When ordered GeSe0.5S1.5 [Pmc21] is calculated with r²SCAN, the D_calc is 4.136 g/cm3, the average nearest-neighbor distance is 2.278 Å, the lattice parameter a is 6.812 Å, the unit cell dimension b is 6.168 Å, the c-axis lattice parameter is 6.124 Å and the avg. NN distance at the Ge site (8 neighbors) is 2.994 Å.
When cubic TaC (+0.8% biaxial strain parallel to (001)) is calculated with r²SCAN, the D_calc is 14.18 g/cm3, the average nearest-neighbor distance is 2.229 Å, the shortest C–neighbor distance in the first coordination shell is 2.229 Å, the longest C–neighbour distance in the first coordination sphere is 2.252 Å and the lattice strain perpendicular to the (001) planes is -0.230 %. When unstrained TaC (NaCl type, Fm-3m) is measured, the density is 14.5 g/cm³ (X-ray density).
When beta-HgS is calculated with r²SCAN, the D_calc is 7.380 g/cm3, the average nearest-neighbor distance is 2.571 Å, the lattice parameter a is 5.938 Å and the shortest Hg nearest-neighbor distance is 2.571 Å. When HgS (F-43m) is measured, the density is 7730 kg/m³ (β, 298 K) and a = 5.852 Å (sphalerite, 298 K).
We ran r2SCAN+D3(BJ) on C5H8BrIN2OSe [P-1] and found that its D_calc is 2.620 g/cm3, its average nearest-neighbor distance is 1.322 Å, its lattice parameter a is 7.849 Å, its unit cell dimension b is 8.715 Å, its c-axis lattice parameter is 9.290 Å and its average distance from the Se site to its first coordination shell is 1.850 Å.
When VZrS4 [I-4] is calculated with r²SCAN, the D_calc is 2.774 g/cm3, the average nearest-neighbor distance is 2.247 Å, the lattice parameter a is 5.605 Å, the c-axis lattice parameter is 10.30 Å and the avg. NN distance at the Zr site (4 neighbors) is 2.429 Å.
We ran rev-vdW-DF2 on CaSbS2F [P4/nmm] and found that its D_calc is 4.003 g/cm3, its average nearest-neighbor distance is 2.465 Å, its lattice parameter a is 3.877 Å, its c-axis lattice parameter is 13.52 Å and its average distance from the S site to its first coordination shell is 2.689 Å.
We ran r²SCAN on W2Si [P-31m] and found that its D_calc is 12.38 g/cm3, its average nearest-neighbor distance is 2.437 Å, its lattice parameter a is 5.840 Å, its c-axis lattice parameter is 5.392 Å and its avg. NN distance at the Si site (6 neighbors) is 2.474 Å.
We ran PBEsol on WFeIr2 [P4/mmm] and found that its D_calc is 19.33 g/cm3, its average nearest-neighbor distance is 2.665 Å, its lattice parameter a is 3.769 Å, its c-axis lattice parameter is 3.775 Å and its avg. NN distance at the W site (12 neighbors) is 2.666 Å.